DFT results

[r2SCAN meta-GGA] amorphous InGaZnO4 generated with a cooling rate of 270 K/ps, O atom (bonded to 2 Ga and 1 Zn; 3.13 Å from the defect) at an O vacancy (charge +2; the missing O was bonded to 2 In, 1 Ga and 1 Zn; nearest metals In at 2.3 Å, Zn at 2.5 Å, In at 3.0 Å, Ga at 3.3 Å and Ga at 3.4 Å) (remark: not checked against measurements; a learned potential made the glass; includes a lasting rearrangement of the glass; without the cell's charged background, about 0.2 eV higher per unit of positive charge; with the core hole its sign may differ): initial-state ΔBE(O 1s) vs. the O mean in the defect-free film = 0.07 eV, initial-state ΔBE(O 1s) vs. the same atom without the defect = -0.19 eV